{"formula": "In2Al3PSb4", "sg": "R3m", "case": "in the In2Ga3PSb4 lattice", "xc": "GGA-PBE", "average nearest-neighbor distance ⟨dNN⟩ [Å]": 2.647, "mean first-shell distance ⟨R⟩ for the Al site [Å]": 2.639}